HSE06+D3 gives C4OS5 (space group Pc) (at 2 GPa) a calculated VBM–CBM gap of 2.20 eV.

HSE06 predicts that RuAgPtNiAl4 (space group Pmmm) has a calculated VBM–CBM gap of 0.00 eV.

GW (G0W0@PBE) predicts that cubic CsPbCl3 (uniaxial strain ∥ [110]: +3%) has a calculated VBM–CBM gap of 3.35 eV.

LDA+SOC predicts that B11 TiAu (space group P4/nmm) (+2% biaxial (001) strain at constant perpendicular cell length) has a calculated VBM–CBM gap of 0.00 eV.

As measured, unstrained NaCl (cubic, Fm-3m) has a band gap of 8.8 eV. HSE06 gives NaCl (space group R3m) (+3% biaxial (11-20) strain at constant perpendicular cell length) a calculated VBM–CBM gap of 6.11 eV.

HSEsol predicts that In2CS (space group I-42d) has a calculated VBM–CBM gap of 1.54 eV.

LDA predicts that LaMnGe (space group Pmmn) (↑↑↓↓ spin order) has a calculated VBM–CBM gap of 0.00 eV.

SCAN0 predicts that C16H12N8O2 (space group P-1) has a calculated VBM–CBM gap of 3.91 eV.

SCAN0 gives CsMg3ZnPAs2 (space group Pmm2) (-0.5% biaxial strain parallel to (010)) a calculated VBM–CBM gap of 2.62 eV.

HSE06 predicts that K2Sn2O5 (space group C2/m) has a calculated VBM–CBM gap of 2.92 eV.

PBEsol+DMFT gives Co4NiAl3 (space group P4mm) a calculated VBM–CBM gap of 0.00 eV.

sX-LDA predicts that Bi3SbO2S4 (space group Cm) (under 3 GPa pressure) has a calculated VBM–CBM gap of 1.44 eV.

HSE06+D3(BJ) predicts that In3Te4 (space group R-3m) (-1.5% uniaxial strain along [0001]) has a calculated VBM–CBM gap of 0.00 eV.

LDA gives ZrVW (space group Imma) a calculated VBM–CBM gap of 0.00 eV.

HSE06 predicts that Na2O (space group Fd-3m) (+1% biaxial strain in the (111) plane) has a calculated VBM–CBM gap of 2.28 eV.

DD-RSH-CAM predicts that BaAt2 (space group P-3m1) has a calculated VBM–CBM gap of 4.88 eV.

Measurements on unstrained NiAs2 (β, rammelsbergite, marcasite type, Pnnm) find a band gap of 0.05 eV (ceramic, thermal gap, approximate, from data at 400-500 K, resistivity vs temperature). r²SCAN+rVV10 gives rammelsbergite (NiAs2) (space group Pnnm) (+1.5% biaxial strain parallel to (001)) a calculated VBM–CBM gap of 0.00 eV.

r2SCAN gives ordered Hf0.25Ti0.75Se2 (space group C2/m) (under 1.5 GPa pressure) a calculated VBM–CBM gap of 0.00 eV.

OFR2 gives Ca3Ag2Ga (space group P4/mmm) (-1% biaxial strain parallel to (100)) a calculated VBM–CBM gap of 0.00 eV.

BEEF-vdW predicts that SrLa2Pd9 (space group R-3m) (under 4 GPa pressure) has a calculated VBM–CBM gap of 0.00 eV.

PBEsol+DMFT gives MgHf2Ni9 (space group P4/mmm) (+2.4% biaxial strain in the (001) plane) a calculated VBM–CBM gap of 0.00 eV.

HSE06 gives PbTiO3 (space group R3m) (in the unit cell of PbHfO3) a calculated VBM–CBM gap of 3.87 eV.

WC predicts that Ta5Cr3 (space group P4/mmm) (in the unit cell of Ta5Mo3) has a calculated VBM–CBM gap of 0.00 eV.

SCAN+rVV10 gives YAgCd (space group C2/m) a calculated VBM–CBM gap of 0.00 eV.